Simulation summary

EAM (force field) predicts that Fe2PdNi5 in Pbam (-0.5% biaxial strain in the (001) plane) has an energy difference ΔE with respect to the unstrained lattice of 0.237 meV/atom and a direction-averaged in-plane stress σip (positive for tension) of -0.672 GPa.
rigid-ion Morse (force field) gives inverse spinel magnesium orthotitanate in Imma (+3% equibiaxial strain in (001), other strain components zero) an energy difference ΔE with respect to the unstrained lattice of 18.75 meV/atom and a direction-averaged in-plane stress σip (positive for tension) of 8.446 GPa.
r2SCAN predicts that ReSTe in F4̄3m (+3% (111) biaxial strain) has an energy difference ΔE with respect to the unstrained lattice of 18.55 meV/atom and a direction-averaged in-plane stress σip (positive for tension) of 4.287 GPa.
PBEsol predicts that rutile magnesium fluoride (+3% equibiaxial strain in (110), other strain components zero) has an energy difference ΔE with respect to the unstrained lattice of 14.81 meV/atom and a direction-averaged in-plane stress σip (positive for tension) of 6.688 GPa.
PBEsol predicts that ZrNbW4Cr2N4 in I4mm (+2.4% uniaxial strain along [001]) (remark: doubtful) has an energy difference ΔE with respect to the unstrained lattice of 9.099 meV/atom.
rigid-ion Morse (force field) gives BaAl4O7 in C2/c (+3.6% uniaxial strain along [001], other dimensions held) an energy difference ΔE with respect to the unstrained lattice of 8.368 meV/atom and a uniaxial tensile stress (negative in compression) of 5.583 GPa.
PBEsol gives Ti3NbCu2 in P4/mmm (-1.2% biaxial strain in the (100) plane) (remark: doubtful) an energy difference ΔE with respect to the unstrained lattice of 0.440 meV/atom.
MEAM (force field) gives Ca3Mg in Cmcm (+0.75% uniaxial strain along [001]) an energy difference ΔE with respect to the unstrained lattice of 0.204 meV/atom and a uniaxial tensile stress (negative in compression) of 0.232 GPa.
r2SCAN gives Mg₃Hg₄Se₂Te₅ in R3m (under uniaxial strain of -1.6% in the [0001] direction) an energy difference ΔE with respect to the unstrained lattice of 1.385 meV/atom and a uniaxial tensile stress (negative in compression) of -0.837 GPa.
CHGNet 0.3.0 (machine-learned potential) predicts that Ca3WO6 in P21/c (+2.4% uniaxial strain along [100]) has an energy difference ΔE with respect to the unstrained lattice of 2.735 meV/atom and a uniaxial tensile stress (negative in compression) of 2.749 GPa.
PET-OMat-S (machine-learned potential) predicts that wolframite-type indium tantalate (under uniaxial strain of -2% in the [100] direction) has an energy difference ΔE with respect to the unstrained lattice of 2.048 meV/atom and a uniaxial tensile stress (negative in compression) of -2.588 GPa.
PET-OMat-S (machine-learned potential) predicts that SrLu2HfO6 in R-3 (+2% biaxial strain in the (0001) plane) has an energy difference ΔE with respect to the unstrained lattice of 11.16 meV/atom and a direction-averaged in-plane stress σip (positive for tension) of 5.671 GPa.
r2SCAN+rVV10 predicts that C₂H₁₂F₆N₆Ti in C2/m (+2.4% (001) biaxial strain) has an energy difference ΔE with respect to the unstrained lattice of 2.528 meV/atom and a direction-averaged in-plane stress σip (positive for tension) of 1.719 GPa.
MACE-MPA-0 (machine-learned potential) gives CaRhSe3 in Cmcm (-1% biaxial strain in the (001) plane) an energy difference ΔE with respect to the unstrained lattice of 1.297 meV/atom and a direction-averaged in-plane stress σip (positive for tension) of -0.958 GPa.
PBEsol predicts that enargite-type copper selenophosphate (+3% [100] uniaxial strain, lateral dimensions fixed) has an energy difference ΔE with respect to the unstrained lattice of 5.700 meV/atom and a uniaxial tensile stress (negative in compression) of 3.097 GPa.
PET-OMAD-S (machine-learned potential) predicts that ZrRuSi in P-62m (+2.4% shear strain between [1-100] and [0001]) has an energy difference ΔE with respect to the unstrained lattice of 3.281 meV/atom and a shear stress of 2.796 GPa.
PET-OMat-S (machine-learned potential) predicts that Mg₂ScNi₉ in R3̄m (-1% (0001) biaxial strain) has an energy difference ΔE with respect to the unstrained lattice of 2.356 meV/atom and a direction-averaged in-plane stress σip (positive for tension) of -2.991 GPa.
SevenNet-0 (machine-learned potential) gives SrPd₅Ga₂ in Immm (-2.4% (100) biaxial strain) an energy difference ΔE with respect to the unstrained lattice of 9.308 meV/atom and a direction-averaged in-plane stress σip (positive for tension) of -3.556 GPa.
PET-OMat-S+D3(BJ) (machine-learned potential) gives CsKTeF6 in P312 (+1.2% shear strain between [0001] and [11-20]) an energy difference ΔE with respect to the unstrained lattice of 0.046 meV/atom and a shear stress of 0.069 GPa.
EAM (force field) predicts that Ti₂PtCuAl₂ in P6̄m2 (under uniaxial strain of -2.4% in the [11̄00] direction) has an energy difference ΔE with respect to the unstrained lattice of 2.146 meV/atom and a uniaxial tensile stress (negative in compression) of -1.894 GPa.
GFN1-xTB (tight binding) gives Ga3AlAs3Sb in R3m (+2.4% biaxial strain in the (0001) plane, other dimensions held) an energy difference ΔE with respect to the unstrained lattice of 11.29 meV/atom and a direction-averaged in-plane stress σip (positive for tension) of 2.887 GPa.
PET-OMat-S (machine-learned potential) predicts that Sr₂CuPd₃P₄ in P4̄m2 (+3% (001) biaxial strain) has an energy difference ΔE with respect to the unstrained lattice of 11.78 meV/atom and a direction-averaged in-plane stress σip (positive for tension) of 3.328 GPa.
MACE-MPA-0 (machine-learned potential) predicts that BaSrCo₄O₈ in P3̄ (under uniaxial strain of +1.5% in the [0001] direction) has an energy difference ΔE with respect to the unstrained lattice of 1.060 meV/atom and a uniaxial tensile stress (negative in compression) of 1.538 GPa.
PBEsol predicts that Au₄Cu₃In in I4/mmm (under uniaxial strain of +0.8% in the [100] direction) (remark: doubtful) has an energy difference ΔE with respect to the unstrained lattice of 0.167 meV/atom.
PET-OMat-S (machine-learned potential) gives ZnBi₂ in P3̄m1 (+5.4% shear, axes [11̄00] and [0001]) (remark: doubtful: it relaxed to a cell whose proportions differ from the given one's by over 8%) an energy difference ΔE with respect to the unstrained lattice of 1.143 meV/atom and a shear stress of 0.610 GPa.
r2SCAN gives SrHOCl in P6₃mc (+2.25% (112̄0) biaxial strain) an energy difference ΔE with respect to the unstrained lattice of 3.431 meV/atom and a direction-averaged in-plane stress σip (positive for tension) of 1.447 GPa.
MEAM (force field) gives Pt2Al in Pnma (+1.5% biaxial strain in the (100) plane, other dimensions held) an energy difference ΔE with respect to the unstrained lattice of 10.26 meV/atom and a direction-averaged in-plane stress σip (positive for tension) of 7.334 GPa.
PBEsol predicts that Ta₃Nb₂VAs₃P₃ in C2 (under uniaxial strain of +3% in the [001] direction) has an energy difference ΔE with respect to the unstrained lattice of 13.53 meV/atom and a uniaxial tensile stress (negative in compression) of 8.842 GPa.
SCAN gives Ca₃Ga₂O₆ in I4/mmm (under uniaxial strain of +2% in the [100] direction) an energy difference ΔE with respect to the unstrained lattice of 0.761 meV/atom and a uniaxial tensile stress (negative in compression) of 1.224 GPa.
BEEF-vdW predicts that Ba₂LaTaO₆ in R3̄ (under uniaxial strain of +0.75% in the [11̄00] direction) has an energy difference ΔE with respect to the unstrained lattice of -0.321 meV/atom and a uniaxial tensile stress (negative in compression) of 0.561 GPa.
CHGNet 0.3.0 (machine-learned potential) predicts that CsNpCuS3 in Cmcm (+3% uniaxial strain along [010], other dimensions held) has an energy difference ΔE with respect to the unstrained lattice of 1.865 meV/atom and a uniaxial tensile stress (negative in compression) of 0.782 GPa.
EAM (force field) gives Zr₈Cu₂FeNi in P422 (+5.4% shear, axes [001] and [110]) an energy difference ΔE with respect to the unstrained lattice of 8.448 meV/atom and a shear stress of 2.788 GPa.